Compound & Symmetry & Functional & Remark & Hole effective mass (harmonic mean over directions) [m0] \\
\hline
K8SnPbI12 & P2/m & GGA-PBE & - & 2.064 \\
monoclinic NaLiAl2O4 & C2/m & GGA-PBEsol & doubtful & 2.342 \\